Relaxed structures from a DFT study of AsH3 adsorbed on hydroxylated bixbyite Y2O3(111), with 3.1 bridging OH per nm²

They can include metastable forms and reference structures, such as a clean host or a free molecule. Learned potentials proposed many of the starting structures, and made any amorphous part.

A slab (AsH15O78Y48), relaxed in r2SCAN+rVV10 with the first 49 atoms held:
142
Lattice="14.9658 0 0 -7.4829 12.9608 0 0 0 28" pbc="T T F"
H -1.825 3.313 5.002
H 5.525 9.718 5.001
H -3.696 12.884 5
H 0.259 6.599 5.153
H -1.896 9.438 5.152
H 1.629 9.884 5.155
O -1.912 3.443 5.949
O 5.454 9.578 5.948
O -3.539 12.895 5.947
O 0.044 6.606 6.089
O -1.782 9.615 6.089
O 1.737 9.692 6.09
O 3.625 6.319 6.573
O -3.821 6.657 6.573
O 0.195 12.936 6.573
O 10.947 0.073 6.771
O 9.253 3.142 6.771
O 2.075 3.438 6.77
O 5.58 3.372 6.772
O 7.615 6.438 6.772
O 9.425 9.44 6.77
Y -1.958 5.545 7.085
Y 3.656 8.487 7.086
Y -1.699 11.879 7.085
Y 3.739 2.058 7.239
Y 7.326 2.067 7.162
Y 11.31 2.204 7.24
Y 9.509 5.306 7.162
Y 5.612 5.577 7.162
Y 7.397 8.688 7.24
Y 1.765 5.472 7.426
Y -0.001 8.637 7.362
Y -3.624 8.691 7.426
Y 1.857 11.748 7.427
Y 0.221 2.395 7.503
Y -5.519 11.567 7.505
Y 5.295 11.95 7.504
O 1.839 0.818 7.775
O 13.335 1.179 7.775
O 7.274 10.954 7.776
O 5.481 0.798 8.087
O 11.531 4.343 8.086
O -0.264 4.528 8.118
O 5.435 7.81 8.087
O 3.69 10.464 8.118
O -3.429 10.92 8.118
O -1.657 7.545 8.301
O 1.773 7.75 8.301
O -0.12 10.617 8.302
O 7.572 2.316 9.307
O 5.705 5.242 9.307
O 9.176 5.398 9.309
O 11.027 1.929 9.477
O 3.64 2.443 9.477
O 7.782 8.582 9.479
O 2.046 5.153 9.642
O -4.036 8.607 9.644
O 1.993 12.15 9.644
O 0.228 2.146 9.733
O -5.737 11.684 9.735
O 5.503 12.079 9.736
Y 2.101 0.945 10.112
Y 13.093 1.341 10.111
Y 7.251 10.664 10.113
Y 5.617 1.343 10.188
Y 10.995 4.191 10.189
Y 5.841 7.421 10.188
Y 0.005 4.32 10.322
Y -3.742 10.792 10.323
Y 3.73 10.797 10.33
Y 7.484 4.318 10.36
Y 9.13 1.217 10.485
Y 3.974 4.441 10.486
Y 1.88 7.291 10.533
Y 9.348 7.296 10.488
Y -2.099 7.686 10.536
Y 0.228 10.937 10.536
O -0.226 6.483 10.906
O 1.971 9.515 10.911
O -1.753 9.909 10.908
O 4.026 0.023 11.011
O 12.931 3.47 11.011
O 5.49 9.458 11.012
O 7.186 0.066 11.186
O 11.322 6.191 11.192
O 3.951 6.698 11.185
O 5.786 3.23 11.392
O 9.275 3.394 11.393
O 7.392 6.332 11.394
O 13.182 0.864 12.351
O 1.643 1.105 12.351
O 7.62 10.979 12.351
O 0.274 4.117 12.53
O -4.048 10.661 12.532
O 3.763 11.125 12.543
O 9.535 0.831 12.582
O 3.435 4.282 12.585
O 9.482 7.84 12.587
O 1.651 7.442 12.833
O 0.198 10.661 12.841
O -1.826 7.81 12.862
Y -0.2 6.235 13.145
Y -1.972 10.023 13.143
Y -1.761 3.155 13.216
Y 2.165 9.639 13.164
Y 5.62 9.851 13.218
Y -3.867 12.903 13.217
Y 7.481 12.956 13.287
Y 3.658 6.426 13.418
Y -3.734 6.58 13.426
Y 0.085 12.912 13.422
Y 9.357 3.053 13.543
Y 5.451 3.328 13.543
Y 7.646 6.572 13.544
Y 11.314 0.144 13.572
Y 1.952 3.079 13.571
Y 9.177 9.725 13.572
O 7.349 2.196 13.925
O -2.06 5.197 13.881
O 9.398 5.266 13.927
O 5.713 5.495 13.925
O 4.011 8.563 13.88
O -1.948 12.148 13.884
O 3.811 1.967 14.099
O 11.355 2.313 14.098
O 7.282 8.671 14.097
O -0.048 2.03 14.564
O 5.743 11.899 14.564
O -5.699 11.982 14.564
O 1.878 5.217 14.704
O -3.909 8.718 14.704
O 2.009 12.021 14.719
H -0.283 2.04 15.495
H 5.852 11.692 15.496
H -5.572 12.179 15.496
H 1.803 5.32 15.656
H -3.755 8.727 15.652
H 1.957 11.89 15.669
H -0.362 7.404 15.844
As 0.29 8.777 15.8
H -1.058 9.478 15.874
H 0.454 8.81 17.307

A slab (AsH15O78Y48), relaxed in r2SCAN+rVV10 with the first 49 atoms held:
142
Lattice="14.9658 0 0 -7.4829 12.9608 0 0 0 28" pbc="T T F"
H -1.825 3.313 5.002
H 5.525 9.718 5.001
H -3.696 12.884 5
H 0.259 6.599 5.153
H -1.896 9.438 5.152
H 1.629 9.884 5.155
O -1.912 3.443 5.949
O 5.454 9.578 5.948
O -3.539 12.895 5.947
O 0.044 6.606 6.089
O -1.782 9.615 6.089
O 1.737 9.692 6.09
O 3.625 6.319 6.573
O -3.821 6.657 6.573
O 0.195 12.936 6.573
O 10.947 0.073 6.771
O 9.253 3.142 6.771
O 2.075 3.438 6.77
O 5.58 3.372 6.772
O 7.615 6.438 6.772
O 9.425 9.44 6.77
Y -1.958 5.545 7.085
Y 3.656 8.487 7.086
Y -1.699 11.879 7.085
Y 3.739 2.058 7.239
Y 7.326 2.067 7.162
Y 11.31 2.204 7.24
Y 9.509 5.306 7.162
Y 5.612 5.577 7.162
Y 7.397 8.688 7.24
Y 1.765 5.472 7.426
Y -0.001 8.637 7.362
Y -3.624 8.691 7.426
Y 1.857 11.748 7.427
Y 0.221 2.395 7.503
Y -5.519 11.567 7.505
Y 5.295 11.95 7.504
O 1.839 0.818 7.775
O 13.335 1.179 7.775
O 7.274 10.954 7.776
O 5.481 0.798 8.087
O 11.531 4.343 8.086
O -0.264 4.528 8.118
O 5.435 7.81 8.087
O 3.69 10.464 8.118
O -3.429 10.92 8.118
O -1.657 7.545 8.301
O 1.773 7.75 8.301
O -0.12 10.617 8.302
O 7.571 2.315 9.307
O 5.703 5.242 9.307
O 9.173 5.395 9.307
O 11.027 1.927 9.477
O 3.64 2.443 9.477
O 7.78 8.582 9.478
O 2.045 5.155 9.643
O -4.039 8.608 9.643
O 1.992 12.15 9.643
O 0.229 2.148 9.734
O -5.736 11.684 9.736
O 5.504 12.081 9.735
Y 2.101 0.945 10.113
Y 13.094 1.343 10.112
Y 7.252 10.663 10.114
Y 5.616 1.342 10.188
Y 10.992 4.189 10.188
Y 5.839 7.421 10.189
Y 0.004 4.322 10.326
Y -3.74 10.79 10.326
Y 3.733 10.799 10.326
Y 7.482 4.317 10.36
Y 9.13 1.216 10.486
Y 3.973 4.441 10.486
Y 1.877 7.29 10.534
Y 9.345 7.295 10.486
Y -2.106 7.685 10.534
Y 0.226 10.938 10.535
O -0.227 6.487 10.91
O 1.974 9.517 10.91
O -1.751 9.908 10.91
O 4.026 0.022 11.012
O 12.931 3.471 11.011
O 5.49 9.458 11.013
O 7.185 0.065 11.186
O 11.313 6.187 11.186
O 3.947 6.7 11.187
O 5.785 3.23 11.392
O 9.273 3.391 11.392
O 7.389 6.331 11.392
O 13.183 0.865 12.351
O 1.642 1.106 12.351
O 7.621 10.98 12.352
O 0.272 4.129 12.537
O -4.043 10.656 12.536
O 3.766 11.128 12.537
O 9.535 0.829 12.584
O 3.435 4.283 12.584
O 9.476 7.839 12.584
O 1.647 7.452 12.841
O -1.852 7.803 12.841
O 0.202 10.658 12.841
Y -1.76 3.16 13.219
Y -0.212 6.251 13.15
Y 2.17 9.648 13.15
Y 5.621 9.852 13.22
Y -1.964 10.013 13.151
Y -3.865 12.9 13.219
Y 7.482 12.958 13.288
Y 3.657 6.427 13.422
Y -3.744 6.575 13.421
Y 0.084 12.911 13.421
Y 9.355 3.052 13.543
Y 5.45 3.328 13.543
Y 7.642 6.572 13.543
Y 11.316 0.146 13.572
Y 1.952 3.082 13.572
Y 9.177 9.724 13.572
O 7.348 2.193 13.923
O -2.066 5.2 13.881
O 9.389 5.263 13.924
O 5.71 5.496 13.924
O 4.006 8.568 13.884
O -1.945 12.144 13.883
O 3.811 1.966 14.097
O 11.354 2.313 14.097
O 7.281 8.672 14.097
O -0.048 2.032 14.563
O 5.743 11.9 14.563
O -5.698 11.981 14.563
O 1.899 5.214 14.712
O -3.911 8.708 14.709
O 2.014 11.996 14.712
H 0.289 9.875 15.439
H -0.278 2.043 15.496
H 0.926 7.789 15.451
H -1.195 8.278 15.488
H 5.85 11.693 15.495
H -5.571 12.177 15.495
H 1.829 5.319 15.665
H -3.783 8.72 15.661
H 1.959 11.889 15.665
As 0.023 8.658 16.326

A slab (AsH15O78Y48), relaxed in r2SCAN+rVV10 with the first 49 atoms held:
142
Lattice="14.9658 0 0 -7.4829 12.9608 0 0 0 28" pbc="T T F"
H -1.825 3.313 5.002
H 5.525 9.718 5.001
H -3.696 12.884 5
H 0.259 6.599 5.153
H -1.896 9.438 5.152
H 1.629 9.884 5.155
O -1.912 3.443 5.949
O 5.454 9.578 5.948
O -3.539 12.895 5.947
O 0.044 6.606 6.089
O -1.782 9.615 6.089
O 1.737 9.692 6.09
O 3.625 6.319 6.573
O -3.821 6.657 6.573
O 0.195 12.936 6.573
O 10.947 0.073 6.771
O 9.253 3.142 6.771
O 2.075 3.438 6.77
O 5.58 3.372 6.772
O 7.615 6.438 6.772
O 9.425 9.44 6.77
Y -1.958 5.545 7.085
Y 3.656 8.487 7.086
Y -1.699 11.879 7.085
Y 3.739 2.058 7.239
Y 7.326 2.067 7.162
Y 11.31 2.204 7.24
Y 9.509 5.306 7.162
Y 5.612 5.577 7.162
Y 7.397 8.688 7.24
Y 1.765 5.472 7.426
Y -0.001 8.637 7.362
Y -3.624 8.691 7.426
Y 1.857 11.748 7.427
Y 0.221 2.395 7.503
Y -5.519 11.567 7.505
Y 5.295 11.95 7.504
O 1.839 0.818 7.775
O 13.335 1.179 7.775
O 7.274 10.954 7.776
O 5.481 0.798 8.087
O 11.531 4.343 8.086
O -0.264 4.528 8.118
O 5.435 7.81 8.087
O 3.69 10.464 8.118
O -3.429 10.92 8.118
O -1.657 7.545 8.301
O 1.773 7.75 8.301
O -0.12 10.617 8.302
O 7.57 2.315 9.307
O 5.7 5.241 9.308
O 9.173 5.393 9.307
O 11.027 1.928 9.477
O 3.639 2.443 9.478
O 7.78 8.581 9.477
O 2.043 5.156 9.644
O -4.036 8.607 9.645
O 1.993 12.152 9.642
O 0.228 2.147 9.733
O -5.735 11.682 9.736
O 5.506 12.081 9.734
Y 2.1 0.944 10.112
Y 13.093 1.343 10.111
Y 7.252 10.663 10.112
Y 5.615 1.341 10.189
Y 10.993 4.19 10.188
Y 5.838 7.42 10.188
Y 0.002 4.321 10.323
Y -3.74 10.788 10.33
Y 3.735 10.801 10.322
Y 7.481 4.317 10.359
Y 9.13 1.218 10.485
Y 3.971 4.441 10.488
Y 1.875 7.292 10.534
Y 9.345 7.294 10.482
Y -2.102 7.688 10.542
Y 0.228 10.94 10.532
O -0.228 6.485 10.913
O 1.976 9.52 10.905
O -1.747 9.908 10.911
O 4.024 0.02 11.011
O 12.929 3.47 11.011
O 5.489 9.458 11.009
O 7.188 0.067 11.185
O 11.32 6.19 11.189
O 3.945 6.701 11.187
O 5.783 3.229 11.394
O 9.274 3.392 11.392
O 7.387 6.329 11.391
O 7.617 10.981 12.349
O 13.181 0.865 12.351
O 1.641 1.106 12.351
O 0.27 4.117 12.53
O -4.039 10.652 12.547
O 3.771 11.132 12.53
O 9.537 0.831 12.585
O 3.431 4.286 12.588
O 9.472 7.837 12.575
O 1.644 7.46 12.84
O 0.207 10.664 12.838
O -1.838 7.81 12.876
Y 2.177 9.659 13.143
Y -1.763 3.155 13.217
Y -0.201 6.231 13.152
Y 5.623 9.853 13.215
Y -1.948 10.032 13.156
Y -3.87 12.901 13.217
Y 7.481 12.956 13.287
Y 3.652 6.432 13.42
Y -3.749 6.575 13.428
Y 0.088 12.914 13.42
Y 9.356 3.052 13.543
Y 5.448 3.328 13.545
Y 7.641 6.57 13.541
Y 11.318 0.145 13.572
Y 1.948 3.08 13.572
Y 9.173 9.716 13.573
O 7.349 2.197 13.925
O -2.065 5.196 13.883
O 9.389 5.261 13.922
O 5.706 5.497 13.924
O 4.006 8.572 13.88
O -1.944 12.164 13.868
O 3.807 1.968 14.099
O 11.353 2.311 14.101
O 7.274 8.668 14.09
O -0.05 2.031 14.564
O 5.743 11.899 14.563
O -5.702 11.98 14.563
O 1.858 5.225 14.692
O -4.012 8.641 14.742
O 2.022 11.975 14.703
H 0.645 8.041 15.231
H -0.285 2.04 15.495
H 5.85 11.69 15.495
H -5.579 12.176 15.496
H 1.765 5.356 15.639
H -3.849 8.682 15.687
H 1.96 11.854 15.655
As -0.623 8.636 15.841
H -1.23 7.262 16.046
H 0 8.677 17.224

A slab (AsH15O78Y48), relaxed in r2SCAN+rVV10 with the first 49 atoms held:
142
Lattice="14.9658 0 0 -7.4829 12.9608 0 0 0 28" pbc="T T F"
H -1.825 3.313 5.002
H 5.525 9.718 5.001
H -3.696 12.884 5
H 0.259 6.599 5.153
H -1.896 9.438 5.152
H 1.629 9.884 5.155
O -1.912 3.443 5.949
O 5.454 9.578 5.948
O -3.539 12.895 5.947
O 0.044 6.606 6.089
O -1.782 9.615 6.089
O 1.737 9.692 6.09
O 3.625 6.319 6.573
O -3.821 6.657 6.573
O 0.195 12.936 6.573
O 10.947 0.073 6.771
O 9.253 3.142 6.771
O 2.075 3.438 6.77
O 5.58 3.372 6.772
O 7.615 6.438 6.772
O 9.425 9.44 6.77
Y -1.958 5.545 7.085
Y 3.656 8.487 7.086
Y -1.699 11.879 7.085
Y 3.739 2.058 7.239
Y 7.326 2.067 7.162
Y 11.31 2.204 7.24
Y 9.509 5.306 7.162
Y 5.612 5.577 7.162
Y 7.397 8.688 7.24
Y 1.765 5.472 7.426
Y -0.001 8.637 7.362
Y -3.624 8.691 7.426
Y 1.857 11.748 7.427
Y 0.221 2.395 7.503
Y -5.519 11.567 7.505
Y 5.295 11.95 7.504
O 1.839 0.818 7.775
O 13.335 1.179 7.775
O 7.274 10.954 7.776
O 5.481 0.798 8.087
O 11.531 4.343 8.086
O -0.264 4.528 8.118
O 5.435 7.81 8.087
O 3.69 10.464 8.118
O -3.429 10.92 8.118
O -1.657 7.545 8.301
O 1.773 7.75 8.301
O -0.12 10.617 8.302
O 7.571 2.314 9.308
O 5.703 5.242 9.308
O 9.172 5.395 9.308
O 11.026 1.926 9.478
O 3.64 2.443 9.478
O 7.78 8.581 9.478
O 2.045 5.155 9.643
O -4.039 8.607 9.644
O 1.992 12.15 9.644
O 0.229 2.148 9.734
O -5.736 11.684 9.736
O 5.505 12.08 9.735
Y 2.101 0.945 10.112
Y 13.094 1.343 10.112
Y 7.252 10.663 10.113
Y 5.616 1.342 10.188
Y 10.992 4.188 10.188
Y 5.839 7.421 10.188
Y 0.005 4.323 10.325
Y -3.74 10.79 10.326
Y 3.733 10.799 10.326
Y 7.482 4.317 10.36
Y 9.129 1.215 10.486
Y 3.973 4.441 10.486
Y 1.877 7.291 10.534
Y 9.345 7.294 10.486
Y -2.105 7.684 10.534
Y 0.226 10.937 10.534
O -0.225 6.487 10.91
O 1.974 9.518 10.91
O -1.751 9.907 10.91
O 4.026 0.022 11.012
O 12.931 3.471 11.012
O 5.491 9.458 11.012
O 7.185 0.064 11.187
O 11.314 6.186 11.187
O 3.948 6.7 11.187
O 5.785 3.23 11.393
O 9.273 3.39 11.393
O 7.39 6.331 11.393
O 13.183 0.865 12.351
O 1.642 1.107 12.351
O 7.622 10.98 12.352
O 0.272 4.127 12.535
O -4.043 10.656 12.536
O 3.769 11.129 12.536
O 9.534 0.828 12.585
O 3.434 4.285 12.586
O 9.478 7.839 12.586
O 1.648 7.454 12.84
O -1.849 7.801 12.84
O 0.199 10.656 12.841
Y -1.76 3.16 13.218
Y -0.208 6.249 13.152
Y 2.171 9.652 13.152
Y 5.623 9.852 13.219
Y -1.965 10.011 13.151
Y -3.864 12.9 13.219
Y 7.482 12.958 13.288
Y 3.656 6.429 13.42
Y -3.742 6.574 13.42
Y 0.084 12.909 13.421
Y 9.355 3.051 13.543
Y 5.45 3.329 13.544
Y 7.643 6.572 13.544
Y 11.317 0.145 13.571
Y 1.951 3.082 13.572
Y 9.178 9.724 13.572
O 7.347 2.192 13.924
O -2.063 5.2 13.884
O 9.39 5.262 13.924
O 5.71 5.496 13.924
O 4.007 8.569 13.884
O -1.946 12.142 13.884
O 3.811 1.966 14.097
O 11.354 2.313 14.097
O 7.282 8.672 14.097
O -0.048 2.032 14.563
O 5.744 11.899 14.563
O -5.698 11.981 14.563
O 1.886 5.218 14.706
O -3.905 8.712 14.707
O 2.016 11.983 14.706
H 1.049 7.938 15.446
H -1.123 8.07 15.438
H -0.281 2.042 15.495
H 0.078 9.884 15.455
H 5.852 11.693 15.496
H -5.572 12.178 15.495
H 1.813 5.326 15.658
H -3.771 8.721 15.658
H 1.959 11.864 15.658
As -0.002 8.625 16.316
